First-principles data

PBE+D3(BJ) gives the tin platinum selenide SnPt₂Se₆ [P3̄m1] (-0.8% [11̄00] uniaxial strain) a mean ε_trans of 0.335 %.
PBE predicts that Ga₃Al₂PAs₄ [R3m] (-2% [0001] uniaxial strain) has a mean ε_trans of 0.391 %.
PBEsol predicts that BaHf2O5 [C2/m] (+2.25% uniaxial strain along [010]) has a mean ε_trans of -0.728 %.
PBEsol predicts that the scandium indium aluminum nitride ScInAlN₃ [I4mm] (+2% [110] uniaxial strain) has a mean ε_trans of -0.529 %.